compound & symmetry & system & theory & remark & result \\
\hline
baddeleyite-type HfO2 & - & pair made of an In atom occupying a Hf lattice site and a Nb atom occupying a Hf lattice site, N↑ − N↓ equivalent to 1 μB at q = -1 and 2 μB at q = -2, higher-lying local minimum at q = -1 & HISS & the pair isn't bound at some charges & generalised configuration coordinate offset ΔQ between the -1 and -2 charge states 1.45 amu^½ Å; largest atomic displacement between the -1 and -2 charge states 0.11 angstrom \\
diamond cubic Si & Fd-3m & interstitial Si, total magnetic moment 0 μB for q = 0 and 1 μB for q = -1 & DD-r2SCAN & - & generalised configuration coordinate offset ΔQ between the 0 and -1 charge states 1.09 amu^½ Å; largest atomic displacement between the 0 and -1 charge states 0.08 angstrom \\
wurtzite AlN & P63mc & W on Al's site, net spin 3 μB at charge 0 and 4 μB at charge -1 & HISS & the spin is unsure & generalised configuration coordinate offset ΔQ between the 0 and -1 charge states 2.77 amu^½ Å; largest atomic displacement between the 0 and -1 charge states 0.18 angstrom \\
ordered Hf0.5Zr0.5O2 & Pc & Sc atom occupying a Hf lattice site, total magnetic moment 1 μB for q = 0 and 0 μB for q = -1 & DD-r2SCAN & the same atoms are lower as another defect & generalised configuration coordinate offset ΔQ between the 0 and -1 charge states 2.81 amu^½ Å; largest atomic displacement between the 0 and -1 charge states 0.17 angstrom \\
wurtzite GaN & - & pair made of a Sn atom occupying a Ga lattice site and interstitial H, N↑ − N↓ equivalent to 1 μB at q = +1 and 0 μB at q = 0, higher-lying local minimum at q = +1 & HISS & one charge is never the lowest (negative U) & generalised configuration coordinate offset ΔQ between the +1 and 0 charge states 2.06 amu^½ Å; largest atomic displacement between the +1 and 0 charge states 0.30 angstrom \\
monoclinic ZrO2 & P2_1/c & interstitial Zr, total magnetic moment 1 μB for q = +3 and 0 μB for q = +2 & DFT (r2SCAN) & - & generalised configuration coordinate offset ΔQ between the +3 and +2 charge states 2.14 amu^½ Å; largest atomic displacement between the +3 and +2 charge states 0.14 angstrom \\
α-Al2O3 & R-3c & W on Al's site, net spin 2 μB at charge +1 and 3 μB at charge 0 & hybrid DFT (HSE06) & a lower state was found & generalised configuration coordinate offset ΔQ between the +1 and 0 charge states 0.92 amu^½ Å; largest atomic displacement between the +1 and 0 charge states 0.08 angstrom \\
α-quartz SiO2 & P3_221 & pair made of a S atom occupying an O lattice site and interstitial Li, total magnetic moment 0 μB for q = +1 and 1 μB for q = 0 & DFT (r2SCAN) & one charge is never the lowest (negative U); the pair isn't bound at some charges & generalised configuration coordinate offset ΔQ between the +1 and 0 charge states 7.79 amu^½ Å; largest atomic displacement between the +1 and 0 charge states 1.04 angstrom \\
bixbyite In2O3 & Ia-3 & interstitial F, total magnetic moment 1 μB for q = 0 and 0 μB for q = -1 & DD-r2SCAN & - & generalised configuration coordinate offset ΔQ between the 0 and -1 charge states 5.60 amu^½ Å; largest atomic displacement between the 0 and -1 charge states 0.67 angstrom \\
beta-Si3N4 & P6_3/m & pair made of an Al atom occupying a Si lattice site and interstitial H, total magnetic moment 1 μB for q = -1 and 0 μB for q = -2 & HISS & one charge is never the lowest (negative U); it has rearranged away from the named sites; the pair isn't bound at some charges & generalised configuration coordinate offset ΔQ between the -1 and -2 charge states 2.89 amu^½ Å; largest atomic displacement between the -1 and -2 charge states 0.80 angstrom \\
4H-SiC & - & pair made of a Si vacancy and interstitial H, at the k site of Si, total magnetic moment 1 μ_B for q = -2 and 0 μ_B for q = -3 & hybrid DFT (HSE06) & - & generalised configuration coordinate offset ΔQ between the -2 and -3 charge states 0.75 amu^½ Å; largest atomic displacement between the -2 and -3 charge states 0.07 angstrom \\
cubic Y2O3 & - & F atom occupying an O lattice site, N↑ − N↓ equivalent to 1 μB at q = 0 and 0 μB at q = -1, higher-lying local minimum at q = 0 & DFT (r2SCAN) & it has rearranged away from the named sites & generalised configuration coordinate offset ΔQ between the 0 and -1 charge states 1.88 amu^½ Å; largest atomic displacement between the 0 and -1 charge states 0.15 angstrom \\
C & Fd-3m & substitutional Se dopant, N↑ − N↓ equivalent to 0 μB at q = 0 and 1 μB at q = -1, higher-lying local minimum at q = 0 & DD-r2SCAN & - & generalised configuration coordinate offset ΔQ between the 0 and -1 charge states 0.73 amu^½ Å; largest atomic displacement between the 0 and -1 charge states 0.08 angstrom \\
beta-Ga2O3 & C2/m & pair made of an Al atom occupying a Ga lattice site and an O vacancy, CN(O site) = 3 Ga at 1.91 Å on average, CN(Ga site) = 6 O at 2.00 Å on average, total moment 1 μ_B in the +1 charge state and 0 μ_B in the 0 charge state, using the metastable structure of the 0 charge state & DD-r2SCAN & one charge is never the lowest (negative U); the pair isn't bound at some charges & generalised configuration coordinate offset ΔQ between the +1 and 0 charge states 6.14 amu^½ Å; largest atomic displacement between the +1 and 0 charge states 0.64 angstrom \\
cubic GaP & - & interstitial Ga, total magnetic moment 0 μB for q = +1 and 1 μB for q = 0 & HISS & one charge is never the lowest (negative U) & generalised configuration coordinate offset ΔQ between the +1 and 0 charge states 11.66 amu^½ Å; largest atomic displacement between the +1 and 0 charge states 1.15 angstrom \\
HfSiO4 & I41/amd & Sb on Hf's site, net spin 1 μB at charge 0 and 0 μB at charge -1 & DFT (r2SCAN) & one charge is never the lowest (negative U) & generalised configuration coordinate offset ΔQ between the 0 and -1 charge states 1.67 amu^½ Å; largest atomic displacement between the 0 and -1 charge states 0.10 angstrom \\